DFT results

At the r2SCAN level, TiFeIrSn [F-43m] shows a ⟨V_Bader⟩(Ti) of 9.7 Å3, a ⟨V_Bader⟩(Fe) of 13.2 Å3, a ⟨V_Bader⟩(Ir) of 21.8 Å3 and a ⟨V_Bader⟩(Sn) of 16.2 Å3.
At the r2SCAN level, In3Sn [P4/mmm] shows a ⟨V_Bader⟩(In) of 25.8 Å3 and a ⟨V_Bader⟩(Sn) of 28.7 Å3.
At the r2SCAN level, Ba2Pd3Zn5 [Ibam] shows a ⟨V_Bader⟩(Ba) of 25.6 Å3, a ⟨V_Bader⟩(Pd) of 24.2 Å3 and a ⟨V_Bader⟩(Zn) of 17.8 Å3.
According to r2SCAN+rVV10, PbC2O4·2H2O [Pnma] has a ⟨V_Bader⟩(Pb) of 20.7 Å3, a ⟨V_Bader⟩(H) of 2.3 Å3, a ⟨V_Bader⟩(C) of 4.6 Å3 and a ⟨V_Bader⟩(O) of 16.0 Å3.